Q: What does r²SCAN give for a trivalent germanium center back-bonded to three silicon atoms near the SiO2/Si0.75Ge0.25(001) interface (relaxed Si0.75Ge0.25) (d_int = 0.6 Å (in Si0.75Ge0.25, from interface #2)) (remark: one site in one model; the same calculation in HSE06 failed its lab check on Si and SiC)?
A: The effective correlation energy U (charge 0) is 0.67 eV.

Task: estimate the r²SCAN result for the perfect 60° dislocation in AlAs (F-43m) (Burgers vector 1/2⟨110⟩, line along ⟨110⟩, glide plane (111), core structure: glide set, with a 5/7 ring and a single period, dipole array with cores 20 Å apart) (remark: not checked against measurements).
Answer: smallest bond angle (at the As core) 81 degrees, largest bond angle (at the As core) 135 degrees, lowest change in an atom's Voronoi volume from the bulk (at the As core) -7.6 % and highest change in an atom's Voronoi volume from the bulk (at the As core) 9.2 %

Q: What does r²SCAN give for H interstitial in 3:2:1 (In:Ga:Zn) amorphous In-Ga-Zn oxide (q = -1, H–In = 1.86 and 1.92 Å, nearest O at 2.36 Å from H) (remark: a learned potential made the glass; this method's wavenumbers just missed their lab check)?
A: The highest harmonic wavenumber of H is 1399 cm-1 and the Bader charge of H is -0.43 e.

Q: What does LC-ωPBE + transition-state theory with a kT/h prefactor give for a Si dangling bond (backed by three Si, a centre of the Pb family) near the interface of Si4O5N2 on (001)-oriented Si (0.9 Å into the Si from interface 1, total charge 0, reaction: Si• + H2 → Si-H + H) (remark: one path at one site in one model; the released atom ends up bonded, not free; the reactants have a lower arrangement; the same calculation in HSE06 missed its lab check)?
A: The log10 of the zero-point-corrected forward rate per second (at 125 °C) is 7.8 and the log10 of the zero-point-corrected forward rate per second (at 400 °C) is 10.1.